First-principles data

1. F diffusion along the Σ5 (310)[001] symmetric tilt grain boundary in fcc Rh: RPBE (remark: the same calculation in r2SCAN missed its lab check) solute segregation energy from the preferred site in bulk rhodium (negative for binding) -1.32 eV
2. α-cristobalite SiO2(101) with a single-silanol density of 4.9 nm⁻², reaction Si-O-H* + AlMe3 → Si-O-AlMe2* + CH4 (next cycle's ligand exchange; following O-H* + SiCl4 → O-SiCl3* + HCl and then O-SiCl3* + H2O → O-SiCl2(OH)* + HCl and then O-SiCl2(OH)* + H2O → O-SiCl(OH)2* + HCl and then O-SiCl(OH)2* + H2O → O-Si(OH)3* + HCl; the grafted Si is bonded to one O of the surface), simulation box cross-sectional area: 1.63 nm2: transition-state theory on HSE06-D3(BJ)//r2SCAN+rVV10 with a ωB97M-V cluster correction (remark: r2SCAN+rVV10 missed its lab check on barriers) log10(r/s⁻¹) per free site from the gas at 1 Torr and 400 °C 4.5, common logarithm of the rate coefficient in s⁻¹ for reaction from the adsorbed state at T = 100 °C 5.8, common logarithm of the rate coefficient in s⁻¹ for reaction from the adsorbed state at T = 200 °C 7.4, common logarithm of the rate coefficient in s⁻¹ for reaction from the adsorbed state at T = 300 °C 8.4, common logarithm of the rate coefficient in s⁻¹ for reaction from the adsorbed state at T = 400 °C 9.1
3. a-In-Ga-O (cation ratio In:Ga = 1:1), O atom (bonded to 1 In and 2 Ga; 3.19 Å from the defect) at an O vacancy holding two H (charge +2; as one H on metal and a hydroxyl; the missing O was bonded to 2 In and 2 Ga; nearest metals Ga at 2.0 Å, In at 2.3 Å, Ga at 2.3 Å, In at 3.0 Å and In at 3.3 Å): DFT-r2SCAN (remark: such values missed their lab check; a learned potential made the glass) ¹⁷O quadrupolar coupling constant C_Q 5.90 MHz, η (EFG) 0.64
4. reaction Ni(iPr-amd)2* → Ni(CH3CH(CH3)NC(CH3)NC(CH3)CH3)(iPr-amd)* + H* on Al/Ni-terminated NiAl(110) precovered with 8.5 H per nm², 1.64 nm² cell, iPr-amd: N,N'-diisopropylacetamidinate: RPBE//rev-vdW-DF2 (remark: the barrier may be far too high, as the path may not begin at the reactant's lowest pose; the surface itself rearranges; any barrier to entering the layer is left out) transition-state energy referenced to the vapour-phase reactant 2.21 eV